With SevenNet-0 (machine-learned potential), we obtain for the (100) surface of SrHfPt (space group P4/nmm) (7.0 Å film) a surface energy σ of 0.7 J m-2.
With rMS-RPBEl, we obtain for a (110)-oriented MgScZnIn surface (space group F-43m, No. 216) (d_slab = 21.6 Å) (remark: doubtful: it includes the strain energy of another functional's geometry) a surface energy σ of 0.8 J m-2.
Calculations on HfNbCS (space group P-6m2, No. 187) with r2SCAN yield a N(E) within ~0.2 eV of EF of 0.330 states/eV per atom, a Hill-averaged shear modulus GH of 124.2 GPa, an isotropic Young's modulus in the Voigt–Reuss–Hill (VRH) scheme of 307.1 GPa, a c11 of 338.8 GPa, a c12 of 103.5 GPa and a c13 of 126.8 GPa.
With sX-LDA, we obtain for a (110)-oriented Ba₂ZnSn surface (space group Fm-3m, No. 225) (d_slab = 11.6 Å) a calculated band gap Eg of 0.0 eV.
With PBEsol, we obtain for the (11-20) surface of TaNiCu (space group P-6m2) (8.3 Å film) an E_vac − EF of 4.9 eV.
With optB88-vdW, we obtain for Ca2BiF (space group P4/nmm) a formation energy per atom of -2.2 eV atom⁻¹.
With r2SCAN+SOC, we obtain for CaPdIn2 (space group Cmcm) a N(E) within ~0.2 eV of EF of 0.385 states/eV per atom.
Calculations on a neutral missing scandium atom in ScTiMn₄ (space group F-43m, No. 216) (24-atom supercell) with PBEsol+DMFT yield a largest paramagnetic-state d-shell local moment at long times of 0.957 Bohr magnetons and a largest instantaneous d-electron local moment of 2.303 Bohr magnetons.
With PBEsol, we obtain for L12 TaRh₃ a N(E) within ~0.4 eV of EF of 0.584 states/eV per atom.
Calculations on Al₂C (space group P6₃/mmc, No. 194) with MS-B86bl (remark: doubtful: it includes the strain energy of another functional's geometry) yield a formation energy per atom of -0.1 eV atom⁻¹.
With r2SCAN, we obtain for a (11-20)-oriented Ge₃Si₂C surface (space group P3m1, No. 156) (d_slab = 9.2 Å) an electron affinity of 4.6 eV.
With AM05, we obtain for In2B5N7 (space group Cm) a calculated largest energy gap near the Fermi level of 0.482 eV and a calculated highest occupied to lowest unoccupied eigenvalue gap of 0.482 eV.